Simulation summary

Ba2Cu3O4Cl2 (space group I4/mmm) / r²SCAN / crystal density: 4.66 g/cm3 / cohesive energy (E_coh): 4.48 eV per atom
La3Ti2N5I2 (space group I4/mmm) / r²SCAN / crystal density: 5.84 g/cm3 / energy above the lowest-energy combination of other phases: -100 meV/atom / cohesive energy (E_coh): 5.81 eV per atom
cubic perovskite RbCaH3 / r²SCAN / crystal density: 2.32 g/cm3 / energy above the lowest-energy combination of other phases: 9 meV/atom / cohesive energy (E_coh): 2.46 eV per atom
UVO5 (space group Pma2) / r²SCAN+rVV10 / enthalpy of formation: -3.04 eV per atom